1. TaN (space group P-6m2), free-standing 1.3 nm thick (0001) film, 9 atomic layers, both faces Ta-terminated, with 6.7 Cl atoms/nm² adsorbed in an ordered layer on the top face, 300 K, current along [1-100]: r²SCAN (remark: not checked against measurements; a slightly lower magnetic state may exist; the adsorbed atoms are so close that they probably repel and overlap; for the clean film: magnetic here, unlike the bulk, perhaps spuriously; for the clean film: functionals differ widely on its moments; for the clean film: not relaxed again in its lowest spin state; for the clean film: another spin state competes) G$_{bal}$/G$_{bal}$,clean along the same crystal direction 0.761
2. the aqueous oxidation of the Ge-Ge bond of GeH-Ge at a corner of a ten-atom cage cut from germanium and capped with H, as on a (111) face (a cluster model of germanium) by H2O2, 3 further explicit waters, etchant at 1 mol/L, one-step oxidation: ωB97M-V/C-PCM//B3LYP-D4 (remark: this method missed its lab check) Gibbs free energy of the reactant complex relative to the separated reactants at 25 °C 46.7 kJ mol⁻¹, Gibbs free energy change from the separated reactants to the product complex at 25 °C -290.9 kJ mol⁻¹
3. O/GaAs(110) with 17.7 O atoms nm⁻² adsorbed on the originally clean surface, removal of one surface atom as GaO(g), 1.35 nm² cell: HSE06//r2SCAN+rVV10 (remark: not checked against measurements; a rebuilt layer, which a real surface needn't reach; an upper bound) energy cost of removal at the easiest site found, with any ligands abstracted from the surface 6.08 eV
4. α-cristobalite SiO$_2$(101) surface with 4.9 single silanol groups/nm², reaction O-GaMe2* + AcOH → O-GaMe(OAc)* + CH4 (co-reactant's ligand exchange; following O-H* + GaMe3 → O-GaMe2* + CH4; the grafted Ga is bonded to one O and one OH of the surface), 1.63 nm² cell: r2SCAN+rVV10 TS bond length of the new H-C bond 1.40 Å, TS bond length of the new Ga-O bond 1.97 Å, saddle-point distance R(O···H) of the bond broken in the reaction 1.27 Å, saddle-point distance R(Ga···C) of the bond broken in the reaction 2.11 Å, imaginary wavenumber of the transition state (lower limit) 1103 cm⁻¹
5. near-interface Ga dangling bond (three N neighbours) with an extra O, Si$_3$N$_4$ on polar-face GaN, 0.6 Å into the GaN from interface 1, the Ga face, (0001), of GaN against Si3N4: r²SCAN (remark: one site in one model; the defect moves or rebonds away from this site; the site was built around H, so may be tight; a lower structure may be missing; the passivant also bonds to other atoms; not checked against measurements) detachment energy of oxygen as a free atom, with the charge state staying at -1 7.33 eV, oxygen binding energy referenced to the isolated atom in the n-type limit (Fermi energy at the CBM of GaN, positive if favorable) 7.33 eV
6. a-InGaZnO$_4$ terminated by OH at an areal density of 6.9 nm⁻², band of the O-H stretch of OH bonded to Ga (one mode per cell) at the reacting site after the step O-H* + O-AlCl2* → (O)2AlCl* + HCl (earlier: AlCl3 monomer binds at O-H and loses Cl as HCl), 1.2 nm² cell: r2SCAN+rVV10 (remark: one small patch, and a learned potential made the glass; other bonds also changed, which the equation doesn't show; the product may have lower forms) mean internuclear distance r of the bonds taking part in the stretch 0.961 Å, Cartesian force constant of the bonded pair projected onto the bond axis 50.4 eV/Å²
7. gaseous MnCp(CO)(PF3), name: carbonyl(cyclopentadienyl)(trifluorophosphine)manganese: binary-encounter-Bethe (BEB) theory on Hartree-Fock orbitals with an ωB97M-V threshold (remark: not checked against measurements; a ground state's spin is unsure) total electron-impact ionization cross section at 8 eV 0.140 Å², total electron-impact ionization cross section at 10 eV 0.578 Å², total electron-impact ionization cross section at 12 eV 1.40 Å², total electron-impact ionization cross section at 15 eV 2.57 Å², total electron-impact ionization cross section at 20 eV 5.55 Å², total electron-impact ionization cross section at 30 eV 11.7 Å²
8. interstitial In in amorphous W$_{39}$Si$_{23}$N$_{38}$, relaxed from the largest voids, mean over sites: r²SCAN (remark: not checked against measurements; a learned potential made the glass) insertion energy relative to bulk In 0.76 eV
9. amorphous gallium zinc oxide with an atomic Ga:Zn ratio of 1:2, Ga atom (bonded to 5 O; 3.54 Å from the defect) at an O vacancy (charge +2; the missing O was bonded to 1 Ga and 2 Zn; nearest metals Zn at 1.8 Å, Ga at 1.9 Å, Zn at 2.2 Å, Ga at 3.1 Å and Zn at 3.4 Å): LAK on r2SCAN geometries (remark: such values missed their lab check; a learned potential made the glass; includes a lasting rearrangement of the glass; the sign means little, as η is near 1) ⁷¹Ga quadrupole coupling C_Q (eQV_zz/h) 8.3 MHz
10. amorphous indium zinc oxide with an atomic In:Zn ratio of 5:1, In atom (bonded to 5 O; 3.30 Å from the defect) at an O vacancy (charge +2; the missing O was bonded to 2 In and 1 Zn; nearest metals Zn at 2.3 Å, In at 2.5 Å, In at 2.9 Å, Zn at 3.2 Å and In at 3.2 Å): r²SCAN (remark: such values missed their lab check, which had only other elements; a learned potential made the glass) ¹¹⁵In quadrupolar coupling constant C_Q 125 MHz, η (EFG) 0.86
11. fluorinated m-HfO$_2$($\bar{1}$11) with 18.3 F/nm², reaction Hf* + 4 F* + 4 Ga(NMe2)3(g) → Hf vacancy + Hf(NMe2)4(g) + 4 GaF(NMe2)2(g) at a top Hf atom (originally bonded to 6 F; already out on the surface, 6.3 Å from its lattice site), in a rebuilt form of the surface, 1.31 nm² cell: r2SCAN+rVV10 (remark: this method missed its lab check on which materials etch; the surface has many rebuilt forms, and lower ones may exist; the surface is metastable, as it has a lower form) overall reaction energy per atom removed 4.43 eV
12. Al(C$_2$H$_5$)$_3$ on the Al/Co-terminated (110) surface of CoAl at an initial Cl coverage of 4.4 atoms nm⁻², 0.91 nm² cell: RPBE//rev-vdW-DF2 (remark: the same calculation in rev-vdW-DF2 missed its lab check on clean surfaces; the layer rearranges into a higher form than its reference, and a lower one may exist; an adsorbed state may be short-lived; it may split as it lands) binding energy to the surface (negative if bound) 0.90 eV, ΔΔE_ads vs. clean surface (positive = weaker binding) 1.14 eV
13. polar o-phase ZrO$_2$ (Pca21, No. 29) with anion-site fractions of 1.56% N and 1.56% F, stress-free, Zr32O62NF cell, uniform polarization reversal with oxygen crossing the cation planes, through Pbcm: HSE06 on r2SCAN+rVV10 geometries (remark: not checked against measurements) polarization switching barrier 161.6 meV per formula unit
14. clean InN(10$\bar{1}$0) surface, reaction N2H4(g) → N2H3* + H* (dissociative adsorption; N2H3 goes to the In atom and H to the N atom) at two top atoms that face each other across a trough (bare In and bare N), 1.61 nm² cell: r2SCAN+rVV10 ZPE shift of the forward reaction barrier, from the adsorbed state -0.13 eV, ZPE(TS) − ZPE(separated reactants) -0.07 eV, change in zero-point energy on adsorption, before reaction 0.06 eV, ZPE correction to the reaction energy, separated reactants → product 0.04 eV
15. oxygen interstitial (O_i) in a-In-Ga-Zn-O with In:Ga:Zn = 2:1:1, at a site where it rests at charge 0 as a peroxide ion, with O bonded to Ga at 2.05 Å, In at 2.49 Å, In at 2.60 Å, and O bonded to In at 2.15 Å, In at 2.21 Å: HSE06 (remark: a learned potential made the glass; not checked against measurements, and a related check on crystals missed; a single hole may be bound too weakly; one site in one model; a lower form of another sort isn't counted) E$_c$ − ε(−1/−2) 1.48 eV, ε(−1/−2) − E$_v$ 0.82 eV
16. hydroxylated anatase TiO$_2$ (001) facet with 4.7 singly coordinated OH groups per nm², N atom (bonded to 2 H and C, and to Ti of the surface) of intact adsorbed aniline, coverage 0.78 per nm²: r2SCAN on r2SCAN+rVV10 geometries (remark: the real surface's full reconstruction is left out) Bader effective charge of nitrogen in the ground state -1.25 e, Bader charge on N in the core-hole state, including the charge of the hole -1.34 e, ΔN$_{Bader}$ of the adsorbate (core-hole state minus ground state, overestimates charge transfer) 0.18
17. intermediate in the aqueous cleavage of the Si-Si bond of SiH-Si at a corner of a ten-atom cage cut from silicon and capped with H, as on a (111) face (a cluster model of silicon) by water (helped by NH3), 3 further explicit waters, etchant at 1 mol/L, direct path with no adduct; at this point: with the bond broken and a new group on the center: B3LYP-D4/C-PCM Si–Si(leaving group) distance 2.932 Å, length of the new Si-O bond 1.744 Å, angle of the new bond relative to the bond to the leaving group 174 deg
18. monoclinic (P21/c) Hf0.5Zr0.5O2 with C on 1.56% of the anion sites and compensating vacancies on 1.56% of the O sites, stress-free, one quasi-random Hf16Zr16CO62 cell: r2SCAN+rVV10 (remark: not checked against measurements) shortest pseudocubic lattice parameter 5.124 Å, median of the three pseudocubic lattice parameters 5.201 Å, longest pseudocubic lattice parameter 5.300 Å
19. H diffusion along the coincidence interface of Cu(111) with Si-terminated 3C-SiC(111), matched at 13:9 surface cells, rotated by 13.9°, SiC strained by -1.4% and -1.4%: PBEsol (remark: the same calculation in r2SCAN missed its lab check; an idealized interface) solute segregation energy from the preferred site in bulk copper (negative for binding) -0.13 eV
20. the reaction Ru(C6H6)(chd)* → Ru(cyclo[CCHCHCHCHCH])(chd)* + H* on Al-terminated RuAl(100) precovered with 6.2 CH3 per nm², 1.61 nm² cell, chd: 1,3-cyclohexadiene: rev-vdW-DF2 (remark: the barrier may be too high, as the path starts above the reactants' lowest state) length of the breaking C-H bond in the transition state 1.55 Å, imaginary frequency of the transition state (magnitude, rigid slab) 1194 cm⁻¹, net adsorbate charge at the transition state from Bader analysis -1.36 e, ZPE difference between transition state and initial state -0.22 eV
21. hydroxylated wurtzite ZnO(0001), with 5.6 bridging OH per nm², Sn atom (in C8H21N2Sn; bonded to 2 N and C, and to 2 O of the surface) of the adsorbed product of the step O-H* + Sn(tBu)(NMe2)3 → O-Sn(tBu)(NMe2)2* + HNMe2, coverage 0.92 per nm²: HSE06 ΔSCF on r2SCAN+rVV10 geometries (remark: not checked against measurements; the slab has an unscreened polarization field; the product may have lower forms) core-level Sn 3d5/2 binding-energy shift (relative to Sn bonded to 3 N and C in gaseous Sn(tBu)(NMe2)3) -2.04 eV
22. lone lead adatom on a hexagonal BN monolayer: rev-vdW-DF2 (remark: the same calculation in r2SCAN+rVV10 missed its lab check on barriers; the search for paths was incomplete; a saddle lies slightly off the traced path) lowest-barrier direction's hop activation energy 0.165 eV
23. aqueous reaction CH$_3$C(O)OOH + SiF$_3$(SiH(SiH$_3$)$_2$) → CH$_3$COOH + SiF$_3$(OSiH(SiH$_3$)$_2$), undissociated molecules at 1 mol/L in pure water, no explicit solvent: ωB97M-V/C-PCM//B3LYP-D4 (remark: checked against only a few measurements) G(products) − G(reactants) at 25 °C -514.0 kJ mol⁻¹
24. trinickel silicide (space group #221), point defect Cr$_\text{i}$: r²SCAN (remark: not checked against measurements; it pushes an atom of Ni off its site) heat of solution of Cr from bulk chromium 4.23 eV
25. Si$_2$H$_6$ on N(CH$_3$)$_2$-precovered Mo(321) (3.6 N(CH$_3$)$_2$/nm²), 1.11 nm² cell: rev-vdW-DF2 (remark: an adsorbed state may be short-lived; only a state on top of the layer, and a chemisorbed one may have been missed; it may split as it lands) length of the longest Si-H bond within the adsorbed species 1.50 Å, d(Si–Si) in the adsorbate 2.35 Å
26. amorphous In-Ga-Zn-O (In:Ga:Zn = 1:2:1), In atom (bonded to 6 O at 2.11 to 2.38 Å) (the higher in coupling of 2 such), defect-free, quenched sample 7: r2SCAN with semicore states (remark: such values missed their lab check, which had only other elements; a learned potential made the glass; the sign means little, as η is near 1) ¹¹⁵In quadrupolar coupling constant C_Q 181 MHz
27. zirconium (space group #194), point defect Re$_\text{Zr}$: r²SCAN (remark: not checked against measurements) heat of solution of Re from bulk rhenium 0.92 eV
28. θ-alumina (space group #12), Hf$_\text{Al}$-N$_\text{O}$, charge -1, spin 1/2, on the Al site with 6 O at a mean 1.93 Å and the O site with 4 Al at a mean 1.93 Å, about Cs symmetry, nucleus: Al with 6 O at 1.83 to 2.02 Å, 4.44 Å from the atom with the most spin: HSE06 (remark: the isotropic part lacks core polarization) smallest-magnitude principal component of A(²⁷Al) 37.2 MHz, ²⁷Al principal hyperfine constant A$_{ii}$ (middle in magnitude) 37.4 MHz, principal ²⁷Al hyperfine coupling of largest magnitude 42.3 MHz
29. substitutional Cl on an Si site at the coincidence interface between tetragonal MoSi$_2$(110) and TiN(001), one solute atom per 1.06 nm², matched at 6:12 surface cells, rotated by 1.7°, TiN strained by 2.7% and -3.8%: r²SCAN (remark: this method missed its lab check; an idealized interface, with no sites tried inside the TiN) Δ(2γ_int) per solute atom in the Rice-Wang model, solute on the MoSi$_2$ fracture surface (negative = embrittling) -2.33 eV, change in interfacial work of separation ΔW$_{sep}$ per area, solute on the MoSi$_2$ side after fracture -0.35 J/m²
30. gaseous Al(OAc)2, name: bis(acetato)aluminium: binary-encounter-Bethe (BEB) theory on Hartree-Fock orbitals with an ωB97M-V threshold (remark: this method missed its lab check) σ$_{max}$ (total electron-impact ionization) 15.7 Å²
31. Pd at the Σ11 (113)[1$\bar{1}$0] symmetric tilt grain boundary of fcc Rh, one solute atom per 0.84 nm²: r²SCAN (remark: not checked against measurements) free-surface segregation energy, ΔE$_{seg}$^FS, relative to substitutional solute in bulk Rh, for the lowest-energy site on either fracture surface (negative = segregation favored) -0.65 eV
32. monoclinic HfO2 (space group P21/c), Nb on Hf's site next to S on O's site, in its lowest form at each charge: DD-r2SCAN (remark: not checked against measurements) Ω$_{rel}$ for q = -1 with E$_F$ at the valence-band maximum 5.0 Å3, ΔV$_{rel}$ (q = -1, E$_F$ = E$_C$) 3.7 Å3